{"compound": "cadmium(II) telluride (CdTe)", "system": "Cl substituting for Te neighboring a H interstitial (Cl_Te–H_i), charge state 0, Cs symmetry", "method": "RPBE at r2SCAN's lattice", "mean distance from H to 2 Cd neighbours (for the defect's H, 64-site cell, one k-point) [Å]": 1.877, "mean distance from Cl to 2 Cd neighbours (for the defect's Cl, 64-site cell, one k-point) [Å]": 2.639}
{"compound": "alpha-quartz SiO2", "space_group": "P3221", "system": "Al on Si's site next to S on O's site, charge +3", "method": "r²SCAN", "Bader charge of Si (one atom 4.5 Å from the defect's centre) [e]": 3.21}
{"compound": "H3PO4-induced splitting of WO2(OH)-OWO2OH (WO3 model cluster) at its W–O bond under aqueous conditions", "system": "plus 2 explicit H2O, etchant conc. 1 M, route beginning with attachment of the incoming group to the metal", "method": "ωB97M-V/SMD//B3LYP-D4", "remark": "this method missed its lab check; the change with temperature is unreliable; the metal has fewer neighbors than in many solids, so may react far more easily than its film; the metal may hold too few waters; ωB97M-V's barriers on metals are below measured ones; forms with a further bridge, which can be much lower, were left out", "Gibbs energy barrier at 80 °C (largest rise from the reactants or any minimum reached first, even off the path) [kJ/mol]": 37.3, "log10 of the Eyring rate per bond in s⁻¹ (80 °C, 1 mol/L of etchant)": 7.3, "Gibbs energy barrier at 160 °C (largest rise from the reactants or any minimum reached first, even off the path) [kJ/mol]": 38.7, "log10 of the Eyring rate per bond in s⁻¹ (160 °C, 1 mol/L of etchant)": 8.3}
{"compound": "the reaction PH* → H* + P* on Rh(100)", "method": "optB88-vdW//rev-vdW-DF2", "remark": "not checked against measurements", "reaction energy (each species adsorbed separately) [eV]": -0.39}